Computed values

| compound | space group | functional | result |
|---|---|---|---|
| Li4InTcO6 | C2, #5 | r2SCAN shifted to the HSE06 gap | refractive index at 589 nm in a direction 28° from the a axis 2.86; RI at 589 nm (vibration direction 35° from b) 0.78; refractive index (589 nm, 36° from c) 1.42 |
| K3NaF6 | C2/c | r2SCAN shifted to the HSE06 gap | refractive index at 589 nm in a direction 38° from the a axis 1.33; refractive index (589 nm, 43° from c) 1.56; b-axis refractive index at 589 nm 1.75 |
| C6H12CaMnO12 | C2/c | r2SCAN+U+rVV10 shifted to the HSE06 gap | refractive index along the a axis at 589 nm 1.51; b-axis refractive index at 589 nm 1.62; RI (λ = 589 nm, ⊥ ab plane) 1.68 |
| C19H15N3O | P-1 | r2SCAN+rVV10 shifted to the HSE06 gap | refractive index at 589 nm in a direction 6° from the a axis 1.65; refractive index (589 nm, 48° from c) 1.90; RI at 589 nm (vibration direction 42° from b) 1.93 |